DFT results

Task: estimate the HSE06 hybrid DFT result for FeYOSe2 (space group C2/m) (remark: doubtful: the cell isn't fully relaxed).
Answer: computed energy band gap 0.00 eV